First-principles data

SrCaZrPbO6 (R3) by MACE-MPA-0 (machine-learned potential) => volume 14.6 A^3/atom
Zr2RuIn (P4/mmm), at 8 GPa by PET-OMAD-S (machine-learned potential) => volume 18.2 A^3/atom
TiAs2S6 (R3), +0.75% biaxial strain in the (0001) plane by HSE06+D3 => volume 24.8 A^3/atom
InMgF3 (Pm-3m) by PET-MAD-S 1.6 (machine-learned potential) => volume 13.6 A^3/atom